orthorhombic EuAuGe (space group Imm2) / DFT-r2SCAN / sizes of spin moments (with spin-orbit coupling, Eu) 6.77 μB / net spin moment (with spin-orbit coupling) 7.05 μB per formula unit